First-principles data

crystal & symmetry & method & result \\
\hline
CaCo₃P₄O₁₄ & #14 & r²SCAN+U & calculated E_g^dir 3.55 eV \\
Cs2GeTe3 & C2/m & HSE06 hybrid DFT & calculated E_g^dir 1.53 eV \\
Mg4ZrTi5O16 & P1 & HSE06 hybrid DFT & calculated E_g^dir 4.73 eV \\
CuCd2GaTe4 & I-4 & r²SCANh & calculated E_g^dir 1.30 eV; calculated band gap including spin-orbit coupling 1.08 eV; volumetric mass density 5.83 g/cm^3; energy relative to competing phases 13 meV/atom \\